Calculated properties

| formula | system | functional | remark | energy of the heaped or upright form less the flat-lying form [eV] |
|---|---|---|---|---|
| a 5-atom Ta cluster on bare TiN(111), ending in Ti | unreacted with the surface | DFT-PBEsol | the same calculation in r2SCAN+rVV10 missed its lab check; includes a change of the slab's own moment; the slab's magnetism may be an artefact | 1.01 |
| W 4-atom cluster on α-cristobalite SiO2(101) with 4.9 Cl per square nanometre | before reaction with the surface | r2SCAN+rVV10 | this method missed its lab check; may include a change of the surface itself; rests on an intact structure that is metastable against reacting with the surface | -1.18 |